Computed values

Task: estimate the r²SCAN+U result for Li6FeV3(PO4)6 (P1).
Answer: electrons per atom (filled shells, O 2p) 5.1 and band centre from the valence band top (filled shells, O 2p) -4.53 eV